LaRu2BGe2 [P4/mmm, no. 123]
functional: PBEsol
out-of-plane (c-axis) ρλ product: 11.84 10⁻¹⁶ Ω m²
Poisson's ratio from the Hill-averaged bulk and shear moduli: 0.251
polycrystalline longitudinal elastic wave velocity vl: 5.851 km/s
transverse wave speed cT in a polycrystalline solid: 3.375 km/s
Debye temperature from elastic wave velocities: 442.6 K